Calculated properties

With HSE06, we obtain for a boron substitutional on oxygen (B_O) in bixbyite In2O3 a maximum stable charge state of 5 e and a minimum stable charge q_min of 0.00 e.
Calculations on HF2⁻-induced rupture of the Si–H bond of SiF3-H in aqueous media (1 M etchant, 3 more waters treated explicitly, associative channel) with ωB97M-V/C-PCM//B3LYP-D4 (remark: this method missed its lab check; the change with temperature is unreliable; rough, as its top isn't a saddle) yield a log10 of the pseudo-first-order Eyring rate constant per bond in s⁻¹ at 80 °C and 1 mol/L etchant of 6.4.